Simulation summary

According to DFT-PBEsol, a (11-20) thin film of SrSn2Ge2 (about 10 Å thick (on the ordered crystal's own axes), with Pb for the outermost Sn) has a WF of 3.74 eV.
At the DFT-PBEsol level, ZrMnP(010) (Pnma) (5.4 Å film) shows a WF of 4.06 eV.
According to DFT-PBEsol, the (110) surface of ScAu (Pm-3m) (19.0 Å film) has a WF of 3.71 eV.
According to DFT-PBEsol, CaPdMnGe2(100) (I-4m2) (4.1 Å film) has a WF of 3.82 eV.
According to DFT-PBEsol, CrRh3(11-20) (P-6m2) (8.0 Å film) has a WF of 4.58 eV.
At the DFT-r2SCAN level, Hf3Zn2(101) (P4/mmm) (9.5 Å film) shows a WF of 4.03 eV.
At the DFT-HSE06 level, Hf3RhPd2Al3(10-10) (P-62m) (12.4 Å film) shows a WF of 3.92 eV.
According to DFT-PBEsol, the (110) surface of Ti3Zn2Ga (P4/mmm) (7.9 Å film) has a WF of 4.06 eV.
According to r2SCAN+SOC, ScHfSn(100) (P4/nmm) (6.3 Å film) has a WF of 3.67 eV.
According to DFT-PBEsol, a (100) thin film of Ta4Cr (about 7 Å thick ({210} on the underlying cubic axes), with Hf for the outermost Ta) has a WF of 3.69 eV.
At the TM level, Sb substituting for Te (site 1 of 2) in a sheet of Te2As2S (1 in 12) (remark: doubtful) shows a WF of 5.11 eV.
At the DFT-HSE06 level, MgPt5Al2(100) (I4/mmm) (10.0 Å film) shows a WF of 4.73 eV.
At the r2SCAN+rVV10 level, the (100) surface of PtNi3 (I4/mmm) (7.2 Å film) shows a WF of 5.12 eV.
According to HSE12s+SOC, a (10-10) thin film of Ca2YGa6 (about 13 Å thick ({11-20} on the underlying hexagonal axes)) has a WF of 4.19 eV.
At the DFT-HSE06 level, NbAu2Zn3(101) (P4/mmm) (8.3 Å film) shows a WF of 4.66 eV.
At the WC level, Zr3Mn2Zn(110) (P4/mmm) (9.0 Å film) shows a WF of 3.62 eV.
According to DFT-r2SCAN, Mg6Bi2N(111) (Fm-3m) (20.8 Å film) has a WF of 3.46 eV.
According to DFT-HSE06, the (10-10) surface of La2AsBi (R-3m) (7.7 Å film) has a WF of 3.23 eV.
At the DFT-r2SCAN level, ScTiSnN(11-20) (P63mc) (7.9 Å film) shows a WF of 3.40 eV.
At the HISS level, Ba2In2Bi2P(010) (C2/m) (6.5 Å film) shows a WF of 3.80 eV.
At the DFT-HSE06 level, a (100) thin film of Pt2Al (about 11 Å thick) shows a WF of 4.61 eV.
At the DFT-PBEsol level, the (11-20) surface of Hf2ZrNbN3 (R3m) (4.8 Å film) shows a WF of 3.45 eV.
According to DFT-HSE06, a (111) film of Y2FeGa6 (about 15 Å thick (on the ordered crystal's own axes), with Al for the outermost Ga) (remark: doubtful) has a WF of 4.38 eV.
At the TASK level, NbAu2(10-10) (P6/mmm) (16.0 Å film) shows a WF of 5.03 eV.